Calculated properties

According to HSE06, ZrAuIn in P63mc (remark: without LO-TO splitting) has a highest optical phonon frequency at Γ of 186 cm^-1.
According to r2SCAN+D3(BJ)-ATM, Nb2 S3 Se1 in #8 has a near-Fermi-level density of states (DOS, window half-width ≈ 0.4 eV) of 0.617 states/eV per atom.
According to r2SCAN, Al3 Ca3 O14 Si2 Ta1 in #150 has a calculated band-gap energy of 5.3 eV.
At the HSE06 level, MgHfIrGa intermetallic in #216 shows a bulk elastic modulus of 143 GPa.
According to r2SCAN, Lu2Rh2Sb (lutetium rhodium antimonide) in #71 (cell parameters taken from La2Rh2Sb) has a near-Fermi-level density of states (DOS, window half-width ≈ 0.2 eV) of 0.449 states/eV per atom, an isotropically averaged Drude plasma energy of 3.516 eV and a bulk resistivity × MFP, directional mean of 22.11 10⁻¹⁶ Ω m².
According to optB88-vdW, HgIn2PbBr4 (mercury indium lead bromide) in #12 has a ΔH_f of -1.0 eV per atom.
At the SG4 level, Ti3Ni3In2Ga in Amm2 shows a near-Fermi-level density of states (DOS, window half-width ≈ 0.4 eV) of 0.693 states/eV per atom and a mixing enthalpy with respect to P-62m TiNiGa and P-62m TiNiIn of -0.904 meV atom⁻¹.
According to PBEsol, K3Ta2BiO9 in P-3m1 has a static relative permittivity of 45.